{"formula": "Li3Ga2", "sg": "R-3m", "case": "r²SCAN geometry", "xc": "LAK", "mean Fermi velocity vF [×10⁵ m/s]": 10.7}
{"formula": "Sc3Cu4Si4", "sg": "Immm", "case": "r2SCAN-optimized geometry with lattice parameters a < b < c", "xc": "hybrid DFT (HSE06)", "mean Fermi velocity vF [×10⁵ m/s]": 7.10}